Simulation summary

OH-terminated α-cristobalite SiO2(101) with 4.9 single Si-OH groups per nm², band of the Si-O stretch of OH bonded to Hf and Si (one mode per cell) at the reacting site after the step Ta-O-H* + HfCl4 → Ta-O-HfCl3* + HCl (earlier: TaCl5 binds at O-H and loses Cl as HCl, then H2O replaces the grafted group's Cl with OH, releasing HCl (four times)), supercell cross-section 1.6 nm² | rev-vdW-DF2 (remark: such values missed their lab check in r2SCAN+rVV10; the product may have lower forms) | ω_harm: 830 cm⁻¹